Zr3GaO in Cmcm, #63, (100) surface plane, 6.9 Å slab by DFT (r2SCAN) -> ⟨d_NN⟩ 2.319 Å, geometric slab thickness excluding atomic radii 5.463 Å, shortest interatomic contact 2.194 Å
Hf3Mn2Ir in P4/mmm, #123, (101) surface plane, 12.0 Å slab by DFT (PBEsol) -> ⟨d_NN⟩ 2.664 Å, geometric slab thickness excluding atomic radii 11.32 Å, shortest interatomic contact 2.569 Å
MgAg2TeSe4 in Imma, (110) surface, 13.9 Å film by DFT (PBEsol) -> ⟨d_NN⟩ 2.689 Å, geometric slab thickness excluding atomic radii 11.49 Å, shortest interatomic contact 2.607 Å
Cu7Al6 in R-3m, #166, (10-11) surface plane, 8.3 Å slab by DFT (r2SCAN) -> ⟨d_NN⟩ 2.478 Å, geometric slab thickness excluding atomic radii 7.613 Å, shortest interatomic contact 2.353 Å
Fe7Co2 in P-3m1, #164, (0001) surface plane, 21.8 Å slab by DFT (r2SCAN) -> ⟨d_NN⟩ 2.415 Å, geometric slab thickness excluding atomic radii 21.17 Å, shortest interatomic contact 2.351 Å
ordered Ta0.5Nb0.5NiAl2 in Cm, #8, (010) surface plane, 5.6 Å slab by DFT (r2SCAN) -> ⟨d_NN⟩ 2.511 Å, geometric slab thickness excluding atomic radii 4.453 Å, shortest interatomic contact 2.411 Å
CsYbS2 in R-3m, #166, (11-20) surface plane, 7.9 Å slab by hybrid DFT (HSE06) -> ⟨d_NN⟩ 2.808 Å, geometric slab thickness excluding atomic radii 7.147 Å, shortest interatomic contact 2.523 Å
MoNiB2 in P21/m, (010) surface, 6.0 Å film by DFT (r2SCAN) -> ⟨d_NN⟩ 1.949 Å, geometric slab thickness excluding atomic radii 4.691 Å, shortest interatomic contact 1.713 Å
AgMnSe2 in P-3m1, #164, (11-20) surface plane, 3.8 Å slab by DFT (r2SCAN) -> ⟨d_NN⟩ 2.547 Å, geometric slab thickness excluding atomic radii 2.426 Å, shortest interatomic contact 2.483 Å
Ti2V2Mn in I4/mmm, (110) surface, 4.3 Å film by DFT (r2SCAN) (remark: doubtful) -> ⟨d_NN⟩ 2.467 Å, geometric slab thickness excluding atomic radii 2.424 Å, shortest interatomic contact 2.280 Å
La2ScGe2, slab model of the (100) surface, ~8 Å thick, indexed on the ordered crystal's axes, outermost La replaced by Y by DFT (PBEsol) -> ⟨d_NN⟩ 2.801 Å, thickness t measured between outermost atomic centres 5.910 Å, nearest-neighbour distance from a substitution site to the rest of the slab 2.939 Å
ZrRuRhGa in F-43m, (110) surface, 11.0 Å film by DFT (r2SCAN) -> ⟨d_NN⟩ 2.654 Å, geometric slab thickness excluding atomic radii 8.990 Å, shortest interatomic contact 2.580 Å
Sn4SeTe3 in P2/c, (110) surface, 11.1 Å film by DFT (PBEsol) -> ⟨d_NN⟩ 2.914 Å, geometric slab thickness excluding atomic radii 9.842 Å, shortest interatomic contact 2.750 Å
NbIr in Pmma, (100) surface, 6.8 Å film by DFT (r2SCAN) -> ⟨d_NN⟩ 2.692 Å, geometric slab thickness excluding atomic radii 4.444 Å, shortest interatomic contact 2.681 Å
TiCoAl in P-62m, #189, (10-10) surface plane, 13.9 Å slab by DFT (r2SCAN) -> ⟨d_NN⟩ 2.436 Å, geometric slab thickness excluding atomic radii 12.40 Å, shortest interatomic contact 2.352 Å
HfTe4 in P4/mcc, #124, (110) surface plane, 18.4 Å slab by DFT (r2SCAN) -> ⟨d_NN⟩ 2.864 Å, geometric slab thickness excluding atomic radii 18.25 Å, shortest interatomic contact 2.721 Å
Nb5TiC6 in C2/m, #12, (010) surface plane, 4.7 Å slab by DFT (r2SCAN) -> ⟨d_NN⟩ 2.164 Å, geometric slab thickness excluding atomic radii 3.136 Å, shortest interatomic contact 2.112 Å
NbFeS5 in P21/m, #11, two-dimensional (2D) nanosheet, 1 layer thick by rVV10 -> ⟨d_NN⟩ 2.262 Å, thickness t measured between outermost atomic centres 7.419 Å, a-axis lattice constant 3.371 Å, unit cell dimension b 9.617 Å
MoGaO3 in C2/c, (001) surface, 7.8 Å film by DFT (r2SCAN) (remark: not the ground state; doubtful) -> ⟨d_NN⟩ 1.864 Å, geometric slab thickness excluding atomic radii 6.023 Å, shortest interatomic contact 1.774 Å
CuHgSI in Pna21, (010) surface, 8.3 Å film by hybrid DFT (HSE06) -> ⟨d_NN⟩ 2.384 Å, geometric slab thickness excluding atomic radii 6.628 Å, shortest interatomic contact 2.210 Å
BiBr3 in P21/c, #14, two-dimensional (2D) nanosheet, 1 layer thick by r2SCAN+D3(BJ) -> ⟨d_NN⟩ 2.879 Å, thickness t measured between outermost atomic centres 3.333 Å, a-axis lattice constant 7.176 Å, unit cell dimension b 12.43 Å
BaSnCuSe3, (001) film, about 9 Å thick (on the ordered crystal's own axes), with Te for the outermost Se by DFT (PBEsol) -> ⟨d_NN⟩ 2.732 Å, thickness t measured between outermost atomic centres 7.149 Å, nearest-neighbour distance from a substitution site to the rest of the slab 2.613 Å
Cd2SSe in P3m1, (11-20) surface, 8.4 Å film by DFT (r2SCAN) -> ⟨d_NN⟩ 2.527 Å, geometric slab thickness excluding atomic radii 6.987 Å, shortest interatomic contact 2.465 Å
ScRuCoP2 in I-4m2, #119, (100) surface plane, 5.7 Å slab by DFT (r2SCAN) -> ⟨d_NN⟩ 2.334 Å, geometric slab thickness excluding atomic radii 4.189 Å, shortest interatomic contact 2.169 Å
Y3Ir in Pnma, #62, (010) surface plane, 4.6 Å slab by DFT (r2SCAN) -> ⟨d_NN⟩ 2.728 Å, geometric slab thickness excluding atomic radii 3.463 Å, shortest interatomic contact 2.706 Å
CoGe2 in C2/m, #12, (100) surface plane, 10.8 Å slab by DFT (r2SCAN) -> ⟨d_NN⟩ 2.390 Å, geometric slab thickness excluding atomic radii 9.046 Å, shortest interatomic contact 2.337 Å
HfNbCS in P-6m2, #187, (11-20) surface plane, 8.3 Å slab by DFT (PBEsol) -> ⟨d_NN⟩ 2.259 Å, geometric slab thickness excluding atomic radii 7.132 Å, shortest interatomic contact 2.099 Å
V3SiC in Pnma, #62, (001) surface plane, 16.7 Å slab by DFT (r2SCAN) -> ⟨d_NN⟩ 2.082 Å, geometric slab thickness excluding atomic radii 15.47 Å, shortest interatomic contact 1.915 Å
Fe2Nb2O7 in C2/m, (010) surface, 8.1 Å film by DFT (r2SCAN) -> ⟨d_NN⟩ 1.885 Å, geometric slab thickness excluding atomic radii 7.045 Å, shortest interatomic contact 1.815 Å
SrAl in R-3m, #166, (11-20) surface plane, 4.5 Å slab by DFT (r2SCAN) -> ⟨d_NN⟩ 2.903 Å, geometric slab thickness excluding atomic radii 2.205 Å, shortest interatomic contact 2.558 Å
ordered Mg0.25Cd0.25Zn0.5Te in P3m1, #156, (11-20) surface plane, 6.6 Å slab by hybrid DFT (HSE06) -> ⟨d_NN⟩ 2.669 Å, geometric slab thickness excluding atomic radii 5.058 Å, shortest interatomic contact 2.582 Å
SrCo2Ga5 in Immm, #71, (100) surface plane, 9.9 Å slab by DFT (r2SCAN) -> ⟨d_NN⟩ 2.454 Å, geometric slab thickness excluding atomic radii 8.126 Å, shortest interatomic contact 2.262 Å